First-principles data

Compound & Symmetry & Method & Result \\
\hline
Zr₃Ag₂AuAl₃ & P6̄2m & DFT (PBEsol) & volume per atom 18.3 A^3/atom \\
Cd4MgBeSe5Te & Cm & r2SCAN meta-GGA & E_form -0.80 eV atom⁻¹ \\